compound	case	method	remark	¹⁷O C_Q [MHz]
amorphous oxide of In and Ga in the atomic ratio 1:2	O atom (bonded to 1 In and 2 Ga; 2.90 Å from the defect) at interstitial H (charge +1; as a hydroxyl; nearest metals Ga at 2.5 Å, In at 2.6 Å, In at 2.6 Å, In at 2.9 Å and In at 2.9 Å)	HSE06 on r2SCAN geometries	such values missed their lab check; a learned potential made the glass; includes a lasting rearrangement of the glass	5.28